Formula	Space group	Case	Method	Substitutional energy [eV]
TiVAl2 intermetallic	P4/mmm, tetragonal	Hf at the Ti position, 1 in every 9 substituted	r2SCAN+D3(BJ)-ATM	0.37